Simulation summary

According to r2SCAN meta-GGA, Zr4Zn3In in P4/mmm has a phonon-induced electrical resistivity parallel to the basal plane at 300 K of 36.16 micro-ohm cm, a c-axis resistivity due to electron-phonon scattering at 300 K of 43.28 micro-ohm cm, a λe-ph of 0.441 and an electronic mean free path ℓ at 300 K of 4.741 nm.
According to r2SCAN meta-GGA, Cu1 Ta1 in Cmcm has a ρ of 13.72 g/cm3, a ⟨dNN⟩ of 2.576 Å, a lattice parameter a of 2.669 Å, a cell parameter along the b axis of 10.54 Å, a lattice parameter c of 4.208 Å and an average distance from the Cu site to its 11 nearest neighbors of 2.696 Å.
At the DFT (PBEsol) level, Cu1 In3 Mg3 Ni2 in P6̄2m shows a c33 of 89.54 GPa, a c44 of 47.34 GPa, a Poisson's ratio (Voigt–Reuss–Hill average) of 0.313, a polycrystalline longitudinal sound velocity of 4.420 km s⁻¹, a S-wave velocity of the polycrystalline material of 2.304 km s⁻¹ and a θD^el of 300.0 K.
At the vdW-DF3-opt2 level, Ba1 Cu2 N1 Si2 in I4/mmm shows a softest optical mode frequency at q = 0 (negative if unstable) of 92.48 cm^-1.